Computed values

| Formula | Symmetry | Theory | Result |
|---|---|---|---|
| La6MgTe8 | Fm-3m | r²SCAN+rVV10 | V/N 35.3 Å^3/atom |
| AgNb2F11 | Ibam | DFT (r2SCAN) | V/N 15.2 Å^3/atom |
| Pt2InGe2 | C2/m | DFT (r2SCAN) | average QTAIM atomic volume of Pt 21.2 Å³; average QTAIM atomic volume of In 19.1 Å³; average QTAIM atomic volume of Ge 15.6 Å³ |
| Hf4C2BiSb | P-6m2 | DFT (r2SCAN) | optical reflectivity R at 450 nm 44 %; optical reflectivity R at 550 nm 51 %; optical reflectivity R at 633 nm 57 %; optical reflectivity R at 650 nm 58 % |